First-principles data

formula, space group, case, method, remark, result
Hf5Bi4, I4/m, "(001) face, 7.6 Å thick", HSE06, doubtful: it includes the strain energy of another functional's geometry, surface energy σ 1.23 J m⁻²
YSc3Al2N6, P-3m1, "neutral Y-site vacancy, 48 atoms/cell", r2SCAN0, "doubtful: the moment doesn't fit the electron count, so bands are partly filled on this k-mesh", computed max. energy gap near EF 1.347 eV; computed HOMO-LUMO gap 0.000 eV; total magnetic moment per cell 1.5 μ_B; maximum atom-resolved spin moment 0.231 μ_B
InCuHfSe3, Cmcm, -, DD-PBE0, -, computed max. energy gap near EF 0.868 eV; computed HOMO-LUMO gap 0.868 eV
Ca2Ir2GaSi, P4mm, "Mg incorporated on the Ca sublattice (8-fold site), substituted fraction x = 1/8", PBEsol, -, ΔE_sub 0.63 eV
AlSCl, P21/m, "neutral H interstitial, 48-atom cell", rMGGAC, -, total magnetic moment per cell 1 μ_B; maximum atom-resolved spin moment 0.282 μ_B
LuFe4Ge2, P42/mnm, "(100) face, 10.5 Å thick", WC, -, total magnetic moment per atom 0.70 μB per atom
V5S4, I4/m, "Ru incorporated on the vanadium sublattice (7-fold site), 6.67% Ru-doped", HSE06, -, "near-Fermi-level density of states (DOS, window half-width ≈ 0.4 eV) 0.364 states/eV per atom"
SrCaTi2O6, I-42m, "(100) face, 5.4 Å thick", rigid-ion Morse (force field), -, surface energy σ 1.34 J m⁻²